Crystal; Symmetry; System; Functional; Remark; Result
WCo₂Al; Fm3̄m, #225; AFM stacking of FM (001) layers; PBE; -; volume 12.7 Å^3/atom
hexagonal Mg₂Ni; -; pressure: 5 GPa; r2SCAN; -; electronic density of states near the Fermi level (within about 0.4 eV) 0.445 states/eV per atom
MgAuGa; P6̄2m, #189; under biaxial strain of +2% in the (112̄0) plane, other dimensions fixed; r2SCAN; -; "average nearest-neighbor distance ⟨dNN⟩ 2.732 angstrom; shortest Mg–neighbor distance in the first coordination shell 2.817 angstrom; maximum first-shell bond length around magnesium 3.453 angstrom"
tetragonal Cu₂HgI₄; -; +2.4% strain applied along the [110] axis; PET-MAD-S 1.6+D3(BJ) (machine-learned potential); -; "E(ε) − E(0) 1.958 meV/atom; axial stress under uniaxial loading (tensile positive) 0.792 GPa"
SnGe; R-3m; -; rev-vdW-DF2; -; volume 30.7 Å^3/atom
Sc₃AlN₄; P4̄3m, #215; -1.5% strain applied along the [110] axis; GW (G0W0@PBE); -; calculated minimum direct band gap 3.484 eV
InGa₃Sb₄; P4̄m2, #115; ordered Pmm2 structure; r2SCAN; -; volume 30.4 Å^3/atom
CdHgSe₂; P4̄m2, #115; (001) plane strained biaxially by +0.5%; WC; -; lowest zone-center optical phonon frequency (negative if imaginary) 25.03 cm-1
IrNi₃Si₄; Cc, #9; +1.6% strain applied along the [001] axis; PBEsol; -; volume 12.5 Å^3/atom
AlGaO₃; Cm, #8; -; PBE+D4; -; formation enthalpy -2.35 eV per atom
KBaSnNbO₆; F4̄3m, #216; -; LDA; -; calculated energy gap 3.10 eV
SiGe; P3̄m1, #164; under biaxial strain of +2.4% in the (112̄0) plane, other dimensions fixed; PBE; -; "E(ε) − E(0) 13.99 meV/atom; mean biaxial stress (tension positive) 4.057 GPa"
Si₅CGe₄; R3m, #160; +1% strain applied along the [11̄00] axis; PBEsol; -; volume 19.1 Å^3/atom
SnMoSe₄; P3̄m1, #164; -; PBE+D3(BJ); -; formation enthalpy -0.30 eV per atom
Zn₂Ge₂N₃Cl₃; R3, #146; -; PBEsol; doubtful; directionally averaged hole effective mass (harmonic mean) 1.473 m₀
Rb₂SrPbBr₆; P2₁/c, #14; -; PBE; -; "shortest Rb–neighbor distance in the first coordination shell 3.481 angstrom; maximum first-shell bond length around rubidium 4.201 angstrom"